DFT results

Q: What does HSE06 at r2SCAN's lattice give for the F-Mg pair (F(O)–Mg(Si)) in quartz (SiO₂) (space group P3₂21) (charge -1, C1 symmetry, atom: the defect's F, with 1 Si and 1 Mg as neighbours)?
A: The highest local vibrational mode (LVM) frequency with only this atom allowed to move is 681 cm^-1.